Simulation summary

C15 uranium dialuminide, +1.6% strain applied along the [001] axis by r2SCAN+SOC → electronic density of states near the Fermi level (within about 0.2 eV) 1.310 states/eV per atom, maximum spin magnetic moment on a single atom 2.323 Bohr magnetons, magnitude of the largest atomic orbital magnetic moment 1.790 Bohr magnetons
La$_6$In$_3$PSe$_2$ (C2/m, monoclinic) by MACE-MPA-0 (machine-learned potential) → volume per atom 31.4 Å3/atom
gadolinium(III) hydride (P6$_3$/mmc, hexagonal), +1% isotropic strain within the (0001) plane by mBEEF → magnetic moment per atom 1.75 Bohr magnetons per atom
Ru$_3$Rh$_3$Al$_2$ (Pmmm, orthorhombic) by PBEsol → computed electronic band gap 0.00 eV
ZnGaAsS (R3m), +1.6% biaxial strain in the (0001) plane by r2SCAN → volume per atom 21.8 Å3/atom
YCo (P6$_3$/mmc, hexagonal) by rev-vdW-DF2+SOC → electronic density of states near the Fermi level (within about 0.2 eV) 0.681 states/eV per atom, maximum spin magnetic moment on a single atom 0.784 Bohr magnetons, magnitude of the largest atomic orbital magnetic moment 0.025 Bohr magnetons
Ba$_2$CoAuN (P4/mmm, tetragonal) by PET-OMat-S (machine-learned potential) → volume per atom 24.1 Å3/atom
MgMnF$_6$ (P312, trigonal) by mTASK (remark: doubtful) → hole effective mass (harmonic mean over directions) 5.019 mₑ
Bi$_2$YS$_4$I (C2/m, monoclinic) by PBEsol → m$_e$* 0.18 mₑ
chromium monosulfide (P6$_3$/mmc, hexagonal) by PBEsol (remark: not the ground state) → electronic density of states near the Fermi level (within about 0.2 eV) 0.740 states/eV per atom, spin polarization P close to the Fermi level -0.04 %, Voigt–Reuss–Hill shear modulus 76.48 GPa, E$_{VRH}$ 179.9 GPa, elastic modulus C$_{11}$ 152.7 GPa, elastic modulus C$_{12}$ 34.16 GPa
KSbBr$_4$ (C2/m, monoclinic) by PBEsol+D3 (remark: doubtful) → m$_e$* 0.61 mₑ
UCo$_2$Si$_2$ (Fmmm, orthorhombic) by optB86b-vdW+SOC → electronic density of states near the Fermi level (within about 0.4 eV) 1.551 states/eV per atom, maximum spin magnetic moment on a single atom 1.034 Bohr magnetons, magnitude of the largest atomic orbital magnetic moment 1.519 Bohr magnetons
Sc$_4$CoPd$_2$Zn (R-3m, rhombohedral) by LDA → volume per atom 16.2 Å3/atom
NbMn$_4$Mo$_5$ (P4/mmm, tetragonal) by PBEsol → lowest zone-centre optic mode frequency (negative when imaginary) 54.22 cm-1
MnFe4Pt15 (P4/mmm) by r2SCAN → magnetic moment per atom 1.19 Bohr magnetons per atom
Pb$_2$OSe (P4/nmm, tetragonal) by r2SCAN (remark: doubtful) → m$_e$* 0.24 mₑ
Al4BN4Sb (R3m) by r2SCAN → electronic density of states near the Fermi level (within about 0.2 eV) 0.098 states/eV per atom
TaMo$_6$Cr (Cmmm, orthorhombic) by r2SCAN → Debye temperature from elastic constants 436.1 K
Sc$_2$ZrAs$_3$ (I4/mmm, tetragonal) by PET-OMat-S (machine-learned potential) → lowest zone-centre optic mode frequency (negative when imaginary) 84.99 cm-1
PdGe$_4$ (P3$_1$21, trigonal) by r2SCAN+rVV10 (remark: doubtful: it includes the strain energy of another functional's geometry) → E$_f$ 0.03 eV/atom
MoAu$_5$ (P-62m, hexagonal) by PBEsol → bulk modulus B$_0$ 193 GPa
ordered MgSe$_{0.8}$Te$_{0.2}$ (I4/m, tetragonal) by r2SCAN → E$_f$ -1.34 eV/atom
CeIrGa$_3$ (I4mm, tetragonal) by HISS (remark: doubtful: the cells may be in different spin or electronic states, so their differences needn't come from the stated change) → electronic density of states near the Fermi level (within about 0.2 eV) 0.580 states/eV per atom
CoCrS$_2$Br$_2$, free-standing 2D crystal, ε = +2% along the shortest lattice translation, zero transverse strain by LDA → ionization potential 5.76 eV